First-principles data

In7P4As3 (space group R3m) was studied in vdW-DF-C09, where its formation enthalpy equals -0.17 eV atom⁻¹.
Within MS-PBEl, Sc3MnPd4 (space group P4/mmm) (remark: doubtful: it includes the strain energy of another functional's geometry) is found to have a formation enthalpy of -0.62 eV atom⁻¹.
Within r2SCAN meta-GGA, TaMo3Se6Te2 (space group Cm) (remark: doubtful: it includes the strain energy of another functional's geometry) is found to have a formation enthalpy of -0.65 eV atom⁻¹.
Within DFT (PBEsol), TiFeAs (space group P-62m) is found to have a formation enthalpy of -0.78 eV atom⁻¹.
Within r2SCAN-L, Ta3NiGe2Si2 (space group Pmm2) (remark: doubtful: it includes the strain energy of another functional's geometry) is found to have a formation enthalpy of -0.08 eV atom⁻¹.
Within DFT-LDA, D022 VPd3 (space group I4/mmm) (remark: doubtful: it includes the strain energy of another functional's geometry) is found to have a formation enthalpy of -0.24 eV atom⁻¹.
Within DFT (PBEsol), CaLaIrZn (space group Amm2) is found to have a formation enthalpy of -0.44 eV atom⁻¹.
Sr2Ni3O5 (space group Immm) was studied in DFT (PBEsol), where its formation enthalpy equals -1.58 eV atom⁻¹.
Within DFT-LDA, SiAs2O7 (space group P6_3/m) (remark: doubtful: it includes the strain energy of another functional's geometry) is found to have a formation enthalpy of -1.80 eV atom⁻¹.
BaRh3Pb2 (space group P6/mmm) was studied in PET-OMAD-S (machine-learned potential), where its formation enthalpy equals -0.19 eV atom⁻¹.
Sn7Si2C (space group R3m) was studied in DFT (PBEsol), where its formation enthalpy equals 0.54 eV atom⁻¹.
Within DFT (PBEsol), Pt4CuAl5 (space group P4/mmm) is found to have a formation enthalpy of -0.79 eV atom⁻¹.
Nb2Ir3Ru3 (space group P-3m1) was studied in MS1, where its formation enthalpy equals -0.41 eV atom⁻¹.
HfFe4Ag (space group F-43m) was studied in optB88-vdW (remark: doubtful: it includes the strain energy of another functional's geometry), where its formation enthalpy equals -0.07 eV atom⁻¹.
Within MS2, Na2PbSiSe4 (space group I-42m) (remark: doubtful: it includes the strain energy of another functional's geometry) is found to have a formation enthalpy of -0.76 eV atom⁻¹.
UO2H2 (space group R-3m) was studied in DFT-LDA, where its formation enthalpy equals -1.59 eV atom⁻¹.
ScTa2Al4 (space group I4/mmm) was studied in r2SCAN meta-GGA, where its formation enthalpy equals -0.40 eV atom⁻¹.
Ge7S3SeTe3 (space group R3m) was studied in DFT (PBEsol), where its formation enthalpy equals -0.16 eV atom⁻¹.
KFeAlH6 (space group P312) was studied in DFT (PBEsol), where its formation enthalpy equals -0.25 eV atom⁻¹.
TiAuGa (space group P-6m2) was studied in DFT (PBEsol), where its formation enthalpy equals -0.48 eV atom⁻¹.
Pd2AlSi (space group P2_1/c) was studied in r2SCAN meta-GGA, where its formation enthalpy equals -0.68 eV atom⁻¹.
Within MACE-MPA-0 (machine-learned potential), La2PdHgSb2O2 (space group P-4m2) is found to have a formation enthalpy of -1.78 eV atom⁻¹.
Within PET-MAD-S 1.6 (machine-learned potential), ZrAgIn (space group P-62m) is found to have a formation enthalpy of -0.23 eV atom⁻¹.
Within HSE06 hybrid DFT, Hf2OBr5 (space group I4/mmm) (remark: doubtful: it includes the strain energy of another functional's geometry) is found to have a formation enthalpy of -1.69 eV atom⁻¹.
Mg2Pb5Se2Te5 (space group R3m) was studied in DFT-LDA (remark: doubtful: it includes the strain energy of another functional's geometry), where its formation enthalpy equals -0.36 eV atom⁻¹.
C3H9ClSi (space group P2_1/m) was studied in rVV10, where its formation enthalpy equals -0.38 eV atom⁻¹.
EuMg2Ag4 (space group I4/mmm) was studied in SevenNet-0 (machine-learned potential), where its formation enthalpy equals -0.27 eV atom⁻¹.
Within HSE06 hybrid DFT, BaBi2Sc2O7 (space group R32) is found to have a formation enthalpy of -2.43 eV atom⁻¹.
MgIn2ZrN4 (space group Pmm2) was studied in BLYP (remark: doubtful: it includes the strain energy of another functional's geometry), where its formation enthalpy equals -0.49 eV atom⁻¹.
Mo3Mg (space group Pm-3n) was studied in r2SCAN+rVV10, where its formation enthalpy equals 0.28 eV atom⁻¹.
Within MS2, calcium tellurite (space group P2_1/c) (remark: doubtful: it includes the strain energy of another functional's geometry) is found to have a formation enthalpy of -2.11 eV atom⁻¹. Experimentally, CaTeO3 (phase not stated) has a formation enthalpy of -1123 kJ/mol.
UPd2Al3 (space group P6/mmm) was studied in PET-OMat-S (machine-learned potential) (remark: not the ground state), where its formation enthalpy equals -0.58 eV atom⁻¹.